First-principles data

Formula & Case & Method & Remark & Result \\
\hline
amorphous SiO2 surface with 4.1 fluorine atoms per square nanometer & etch step (*O)3SiF + CF2(g) → (*O)2SiF-CF2-*O (CF2 inserting into the Si-O back bond), at a site with one Si that starts bonded to F at 1.56, O at 1.61, O at 1.62 and O at 1.64 Å, whose 1.62 Å bond breaks, 1.45 nm² cell & r2SCAN+rVV10 & this method missed its lab check on barriers; one patch of a glass that a learned potential made; one site of one small amorphous model; the surface is metastable, as it has a lower form & reaction barrier measured from the adsorbed initial state 0.61 eV; E(TS) − E(separated reactants) 0.26 eV; reverse activation barrier 1.65 eV; largest energy rise from any state to a later one on the reaction profile (overall barrier) 0.61 eV \\
otherwise H-terminated Si(001)-(2×1) & reaction GeH3C4H9(g) → GeH2C4H9* + H* (dissociative adsorption) at neighbouring atoms of two dimers in one row (bare Si and bare Si), 2.36 nm² cell & HSE06-D3(BJ)//r2SCAN+rVV10 & r2SCAN+rVV10 missed its lab check on barriers; the saddle may be that of another motion & activation energy with respect to the adsorbed reactant 0.16 eV; apparent activation energy (TS relative to the separated reactants) -0.56 eV; barrier for the reverse reaction 2.40 eV; maximum uphill energy along the reaction pathway, from any state to any later one 0.16 eV \\
otherwise H-terminated Ge(001)-(2×1) & reaction Si2Cl6(g) → SiCl3* + SiCl3* (dissociative adsorption) at the two atoms of one dimer (bare Ge and bare Ge), 2.56 nm² cell & HSE06-D3(BJ)//r2SCAN+rVV10 with a ωB97M-V cluster correction & r2SCAN+rVV10 missed its lab check on barriers; a higher saddle may lie on the way; a lower path may exist; other bonds change too & energy barrier measured from an intermediate 2.14 eV; apparent activation energy (TS relative to the separated reactants) 0.28 eV; barrier for the reverse reaction 3.01 eV \\
bare 4H polytype SiC(11-20) & etch step CHF3(g) → CF2 (on 1 C and 1 Si) + F (on 1 Si) + H (on 1 C) (CHF3 breaking its C-F bond), 1.07 nm² cell & ωB97M-V//r2SCAN+rVV10 & not checked against measurements; other bonds change too & reaction barrier with respect to the adsorbed reactant 0.35 eV; energy of the transition state relative to the isolated reactants -0.15 eV; reverse activation barrier, Ea,rev 3.03 eV; effective activation energy Ea,eff (largest uphill climb from any state to a later one) 0.35 eV \\
clean Si0.75Ge0.25(001)-(2×1) with ain-plane = a_Si (ε = −1.0%) & reaction Se (adatom) + Si (top layer) → Se (top layer) + Si (adatom) (an adatom's exchange into the top layer), 2.36 nm² cell & RPBE//r2SCAN+rVV10 & not checked against measurements; a bare dimer is flat rather than buckled in some state; one random arrangement of the alloy & highest minimum-to-saddle barrier 1.66 eV; reverse activation energy, taken as the largest rise from a minimum to a saddle point 1.32 eV \\
hydrogen-passivated Si0.5Ge0.5(100)-2×1 surface with a single H bonded to every dimer atom & etch step (*Ge)2(*SiH)Ge• + CH2F2(g) → (*Ge)2(*SiH)GeF + CH2F(g) (the dangling bond taking F from CH2F2), 1.22 nm² cell & r2SCAN+rVV10 & this method missed its lab check on barriers; one random arrangement of the alloy; semilocal DFT tends to lower or remove radicals' barriers & reaction barrier measured from the adsorbed initial state 1.22 eV; E(TS) − E(separated reactants) 1.00 eV; activation energy of the reverse reaction starting from the adsorbed products 0.97 eV; ΔE_overall (maximum of later-state minus earlier-state energy, incl. desorption) 1.22 eV \\
β-Si3N4(10-10) with 4.5 NH2 and 4.5 NH per nm² & etch step (*N)2SiF2 + HCl(g) → (*N)SiClF2 + *NH (HCl breaking the Si-N back bond; once the site has reacted with 1 HF), 1.32 nm² cell & rev-vdW-DF2//r2SCAN+rVV10 & r2SCAN+rVV10 missed its lab check on barriers; a higher saddle may lie on the way; a proton is already shared or passed in the adsorbed state; the saddle covers only a later part of the step & reaction barrier measured from the adsorbed initial state 2.21 eV \\
hydroxylated hexagonal La2O3(0001) at a coverage of 10.0 OH per nm² & reaction OH* + NH3 → NH2* + H2O (surface group's replacement), 1.20 nm² cell & RPBE//r2SCAN+rVV10 & not checked against measurements; a higher saddle may lie on the way; a lower path may exist; the product isn't quite the equation's; the saddle covers only a later part of the step & activation energy with respect to the adsorbed reactant 1.25 eV; apparent activation energy (TS relative to the separated reactants) 1.18 eV \\